Computed values

DFT-r2SCAN predicts that the (101) surface of CaGa4 (I4/mmm) has a surface energy of 0.73 J/m2.
r2SCAN+U predicts that NiPtO3 (R3c) has a largest atomic moment of 1.66 μB, a magnetisation of 0.00 T and a lead of parallel spins over the best other order of -19 meV per magnetic atom.
DFT-HSE06 gives SmHfTaO$_6$ (P2$_1$2$_1$2$_1$) a formation energy of -3.44 eV/atom.
DFT-HSE06 gives B$_2$SeS (P$\bar{1}$) a formation energy of -0.36 eV/atom.